DFT results

crystal & space group & case & theory & remark & result & lab value \\
\hline
In2Ga5As2Sb5 & No. 44 & neutral arsenic on the antimony site (next to 4 Ga), 28-atom simulation cell & SG4 & - & calculated gap between filled and empty levels 0.000 eV & - \\
Cs2UO4 & I4/mmm & (100) surface, 8.7 Å film & r2SCAN & - & electron affinity 2.05 eV & - \\
TiMnRuSn & No. 216 & - & MACE-MPA-0 (machine-learned potential) & - & shear modulus (Hill average) 86.75 GPa; Young's modulus (Hill average) 221.7 GPa; elastic constant C11 257.7 GPa; elastic constant C12 121.0 GPa; elastic constant C44 101.7 GPa; Poisson's ratio (Hill average) 0.278 & - \\
Heusler MnRu2Ga(110) slab & No. 225 & 8.4 Å slab & PBEsol & not the ground state & calculated band gap 0.00 eV & - \\
chalcopyrite AgGaTe2 & - & mercury substitutional on gallium, on 1 of 8 sublattice sites & HSE06 & - & calculated widest gap near the Fermi level 1.091 eV; calculated gap between filled and empty levels 0.000 eV & undoped AgGaTe2 (chalcopyrite, I-42d): band gap = 1.32 eV (300 K) \\
CrPt2Ni & No. 123 & - & r2SCAN & - & density of states within about 0.4 eV of the Fermi level 0.939 states/eV per atom; spin polarisation near the Fermi level 23.59 %; largest spin moment on one atom 3.067 μB & - \\
mitrofanovite Pt3Te4 & - & boron substitutional on tellurium (site 2 of 2), on 1 of 16 sublattice sites & r2SCAN & - & density of states within about 0.4 eV of the Fermi level 0.336 states/eV per atom & - \\
PdRhSe3 & No. 148 & scandium substitutional on rhodium, on 1 of 6 sublattice sites & HSE06 & doubtful: it includes the strain energy of another functional's geometry & substitution energy -2.30 eV & - \\